{"compound": "beta1-Cu3Al", "space_group": "Fm-3m", "system": "(110)-plane biaxial strain: -0.75%", "method": "SevenNet-0 (machine-learned potential)", "elastic strain energy [meV atom⁻¹]": 0.782, "mean in-plane normal stress in the tension-positive convention [GPa]": -1.367}
{"compound": "Mn2AlB2 MAB phase", "space_group": "Cmmm", "system": "under uniaxial strain of -2% in the [001] direction", "method": "CHGNet 0.3.0 (machine-learned potential)", "elastic strain energy [meV atom⁻¹]": 1.231, "uniaxial normal stress (compression negative) [GPa]": -2.271}
{"compound": "ZrNiGe4", "space_group": "P4/mmm", "system": "-1% biaxial strain in the (001) plane", "method": "MACE-MPA-0 (machine-learned potential)", "remark": "doubtful: it relaxed to a cell whose proportions differ from the given one's by over 8%", "elastic strain energy [meV atom⁻¹]": 0.789, "mean in-plane normal stress in the tension-positive convention [GPa]": -0.663}
{"compound": "orthorhombic SrSn3Ti4O12", "space_group": "Amm2", "system": "under uniaxial strain of -0.5% in the [010] direction", "method": "DFT (r2SCAN)", "elastic strain energy [meV atom⁻¹]": 0.117, "uniaxial normal stress (compression negative) [GPa]": -0.649}
{"compound": "tetragonal W4Ni", "space_group": "I4/m", "system": "(001)-plane biaxial strain: -3%", "method": "MACE-MPA-0 (machine-learned potential)", "elastic strain energy [meV atom⁻¹]": 18.63, "mean in-plane normal stress in the tension-positive convention [GPa]": -6.120}
{"compound": "monoclinic Sc8Te3Se9", "space_group": "C2", "system": "(010)-plane biaxial strain: +3%", "method": "DFT (r2SCAN)", "elastic strain energy [meV atom⁻¹]": 13.11, "mean in-plane normal stress in the tension-positive convention [GPa]": 2.670}
{"compound": "tetragonal Ni2Cu2Al3", "space_group": "I4mm", "system": "(001)-plane biaxial strain: +1.2%", "method": "PET-MAD-S 1.6 (machine-learned potential)", "elastic strain energy [meV atom⁻¹]": 1.592, "mean in-plane normal stress in the tension-positive convention [GPa]": 1.834}
{"compound": "SrSn2Se3", "space_group": "Immm", "system": "+2.4% uniaxial strain along [010], other dimensions held", "method": "PET-OMAD-S (machine-learned potential)", "elastic strain energy [meV atom⁻¹]": 5.539, "uniaxial normal stress (compression negative) [GPa]": 2.560}
{"compound": "orthorhombic Sr2Ca2SiGe", "space_group": "Imma", "system": "(001)-plane biaxial strain: -3%", "method": "DFT (PBEsol)", "elastic strain energy [meV atom⁻¹]": 9.793, "mean in-plane normal stress in the tension-positive convention [GPa]": -1.774}
{"compound": "rhombohedral Rb2CaSe2O8", "space_group": "R-3m", "system": "(0001)-plane biaxial strain: -0.75%", "method": "DFT (r2SCAN)", "elastic strain energy [meV atom⁻¹]": 0.740, "mean in-plane normal stress in the tension-positive convention [GPa]": -0.747}
{"compound": "rhombohedral KAgCl3", "space_group": "R-3c", "system": "+1.6% (0001) biaxial strain, out-of-plane dimension fixed", "method": "PET-OMat-S (machine-learned potential)", "elastic strain energy [meV atom⁻¹]": 3.000, "mean in-plane normal stress in the tension-positive convention [GPa]": 1.085}
{"compound": "monoclinic HfSnPt2Se8", "space_group": "P2/m", "system": "(001)-plane biaxial strain: -1.5%", "method": "r2SCAN+rVV10", "elastic strain energy [meV atom⁻¹]": 4.908, "mean in-plane normal stress in the tension-positive convention [GPa]": -2.186}
{"compound": "SrTaNO2", "space_group": "Ima2", "system": "-4.5% biaxial strain in the (001) plane, other dimensions held", "method": "DFT (r2SCAN)", "elastic strain energy [meV atom⁻¹]": 96.29, "mean in-plane normal stress in the tension-positive convention [GPa]": -28.45}
{"compound": "monoclinic Mo4WAl", "space_group": "C2/m", "system": "(001)-plane biaxial strain: -1%", "method": "SevenNet-l3i5 (machine-learned potential)", "elastic strain energy [meV atom⁻¹]": 2.670, "mean in-plane normal stress in the tension-positive convention [GPa]": -2.708}
{"compound": "D022 Pd3In", "system": "applied [100]–[001] shear of +1.2%", "method": "PET-OMat-S (machine-learned potential)", "elastic strain energy [meV atom⁻¹]": 0.557, "τ [GPa]": 0.890}
{"compound": "stannite Cu2CdSnS4", "space_group": "I-42m", "system": "+1% uniaxial strain along [110], other dimensions held", "method": "DFT (PBEsol)", "elastic strain energy [meV atom⁻¹]": 0.664, "uniaxial normal stress (compression negative) [GPa]": 1.184}
{"compound": "orthorhombic BiNS2F6", "space_group": "Cmmm", "system": "applied [100]–[010] shear of +2.25%", "method": "r2SCAN+D3(BJ)", "elastic strain energy [meV atom⁻¹]": -0.130, "τ [GPa]": -0.005}
{"compound": "trigonal CsPdO6Br", "space_group": "P312", "system": "(11-20)-plane biaxial strain: +0.75%", "method": "DFT (r2SCAN)", "elastic strain energy [meV atom⁻¹]": 0.401, "mean in-plane normal stress in the tension-positive convention [GPa]": 0.745}
{"compound": "Cu2SiSe3", "space_group": "P21/c", "system": "-0.75% biaxial strain in the (001) plane", "method": "PET-MAD-S 1.6 (machine-learned potential)", "elastic strain energy [meV atom⁻¹]": 0.680, "mean in-plane normal stress in the tension-positive convention [GPa]": -0.658}
{"compound": "orthorhombic PbSnTeSe", "space_group": "Pmm2", "system": "under uniaxial strain of -0.5% in the [100] direction", "method": "DFT (r2SCAN)", "elastic strain energy [meV atom⁻¹]": 0.093, "uniaxial normal stress (compression negative) [GPa]": -0.223}
{"compound": "B1 YN", "system": "under uniaxial strain of -1% in the [001] direction", "method": "PET-OMAD-S (machine-learned potential)", "elastic strain energy [meV atom⁻¹]": 1.444, "uniaxial normal stress (compression negative) [GPa]": -3.267}
{"compound": "monoclinic AuPTe", "space_group": "Cm", "system": "under uniaxial strain of +1.2% in the [010] direction", "method": "DFT (PBEsol)", "elastic strain energy [meV atom⁻¹]": 1.189, "uniaxial normal stress (compression negative) [GPa]": 1.402}
{"compound": "1:2 ordered perovskite Ba3CoNb2O9", "system": "applied [0001]–[11-20] shear of +2.25%", "method": "PET-OMat-S (machine-learned potential)", "elastic strain energy [meV atom⁻¹]": 1.163, "τ [GPa]": 1.164}
{"compound": "Hg2MgSTe2", "space_group": "I-4m2", "system": "+0.5% biaxial strain in the (110) plane", "method": "GAM", "elastic strain energy [meV atom⁻¹]": 0.137, "mean in-plane normal stress in the tension-positive convention [GPa]": 0.170}